Computed values

According to HSE06-D3(BJ)//r2SCAN+rVV10, the reaction O-SiHCl2* + H2O2 → O-SiCl2(OH)* + H2O (oxidant's insertion; following O-H* + SiHCl3 → O-SiHCl2* + HCl; the grafted Si is bonded to one O of the surface) on (101) face of α-cristobalite (SiO$_2$) bearing 4.9 single silanols (≡Si–OH) per square nanometre (lateral cell size 1.63 nm²) (remark: not checked against measurements) has an adsorption energy prior to reaction (negative values indicate binding) of -0.69 eV, a reaction energy from separated reactants to separated products of -4.90 eV, a reaction energy ΔE$_r$ before product desorption, referenced to the separated reactants of -5.03 eV and an energy of desorption of the volatile reaction product of 0.13 eV.